DFT results

formula; symmetry; system; method; result
TiHfCN; R3m; -; HSE06 hybrid DFT; "density of states within about 0.2 eV of the Fermi level 0.239 states/eV per atom; mean Fermi velocity 8.114 10⁵ m/s"
MgRh5P; P4/mmm; fixed MgPt5P cell; MS-B86bl; density of states within about 0.2 eV of the Fermi level 0.947 states/eV per atom